We ran r²SCAN molecular dynamics on one impact of a neutral 25 eV Ar atom on α-quartz SiO2(0001) with 9.7 geminal silanols per nm², after 6.3 exchanges per nm² of OH for Cl (incident along the normal, on a line that passes 1.52 Å from Cl 0.7 Å above the top and 1.33 Å from O 2.2 Å below the top, slab at 0 K) (remark: one trajectory, not a mean) and found that its end-of-run kinetic energy of the non-escaping atoms at t = 593 fs is 3.10 eV, its potential-energy increase ΔE$_p$ in the final frame, at 593 fs is 3.64 eV and its accumulated damping loss E$_{damp}$ to the surrounding solid at the last time step (t = 593 fs) is 16.97 eV.

We ran r²SCAN molecular dynamics on one impact of a neutral 25 eV Br atom on rearranged form of bare β-Si3N4(0001) (incident along the normal, on a line that passes 1.78 Å from N 0.8 Å below the top and 0.46 Å from Si 1.9 Å below the top, slab at 0 K) (remark: one trajectory, not a mean) and found that its end-of-run kinetic energy of the non-escaping atoms at t = 609 fs is 1.33 eV, its potential-energy increase ΔE$_p$ in the final frame, at 609 fs is 2.18 eV and its accumulated damping loss E$_{damp}$ to the surrounding solid at the last time step (t = 609 fs) is 21.73 eV.

When one impact of a neutral 25 eV Ar atom on bare (100) face of Si$_{0.5}$Ge$_{0.5}$ reconstructed into a p(2×2) pattern of tilted dimers (normal incidence, impact line 0.80 Å from a top Ge atom and 1.81 Å from another Ge atom 1.5 Å below the top, slab at 0 K) is calculated with r²SCAN molecular dynamics (remark: one trajectory, not a mean), the end-of-run kinetic energy of the non-escaping atoms at t = 538 fs is 4.85 eV, the potential-energy increase ΔE$_p$ in the final frame, at 538 fs is 8.95 eV and the accumulated damping loss E$_{damp}$ to the surrounding solid at the last time step (t = 538 fs) is 6.58 eV.

We ran r²SCAN molecular dynamics on one impact of a neutral 15 eV Ar atom on reconstructed amorphous Al$_2$O$_3$ with F (normal incidence, aimed 0.1 Å from the highest atom (F), path passing 0.07 Å from F 1.3 Å above the top and 0.98 Å from Al at the top, slab at 0 K) (remark: the total energy wasn't well conserved; one trajectory, not a mean; a learned potential made the glass) and found that its end-of-run kinetic energy of the non-escaping atoms at t = 452 fs is 3.41 eV, its potential-energy increase ΔE$_p$ in the final frame, at 452 fs is 4.65 eV and its accumulated damping loss E$_{damp}$ to the surrounding solid at the last time step (t = 452 fs) is 7.20 eV.

We ran r²SCAN molecular dynamics on one impact of a neutral 25 eV Br atom on adsorbate-free monoclinic HfO$_2$(-111) (incidence along the surface normal, lateral distance 0.80 Å to the O atom 1.2 Å below the top and 1.59 Å to the Hf atom 1.2 Å below the top, slab temperature 0 K) (remark: one trajectory, not a mean) and found that its end-of-run kinetic energy of the non-escaping atoms at t = 377 fs is 8.10 eV, its potential-energy increase ΔE$_p$ in the final frame, at 377 fs is 9.12 eV and its accumulated damping loss E$_{damp}$ to the surrounding solid at the last time step (t = 377 fs) is 7.75 eV.

When one impact of a neutral 25 eV Ar atom on initially bare TiN(100), after adding 8.4 Cl per nm² (perpendicular incidence, path 1.36 Å from Cl lying 2.2 Å above the top and 1.01 Å from N lying 0.3 Å below the top, slab temperature 0 K) is calculated with r²SCAN molecular dynamics (remark: one trajectory, not a mean), the end-of-run kinetic energy of the non-escaping atoms at t = 257 fs is 7.24 eV, the potential-energy increase ΔE$_p$ in the final frame, at 257 fs is 9.25 eV and the accumulated damping loss E$_{damp}$ to the surrounding solid at the last time step (t = 257 fs) is 6.16 eV.

We ran r²SCAN molecular dynamics on one impact of a neutral 25 eV Kr atom on clean Si(100)-p(2×2) asymmetric-dimer surface after addition of 10.2 Cl/nm² (polar angle 0°, aim 0.1 Å from highest Si, trajectory clearing Cl at 1.0 Å above the top by 1.85 Å and Si at the top by 0.10 Å, T$_{slab}$ = 0 K) (remark: one trajectory, not a mean) and found that its end-of-run kinetic energy of the non-escaping atoms at t = 779 fs is 3.64 eV, its potential-energy increase ΔE$_p$ in the final frame, at 779 fs is 7.42 eV and its accumulated damping loss E$_{damp}$ to the surrounding solid at the last time step (t = 779 fs) is 11.67 eV.